First-principles data

crystal  symmetry  case  method  strain energy per atom [meV/atom]  mean biaxial stress (tension positive) [GPa]
Hf-Au-Al compound Hf2AuAl3  #166  under biaxial strain of +2.4% in the (11-20) plane  MACE-MPA-0 (machine-learned potential)  17.79  6.463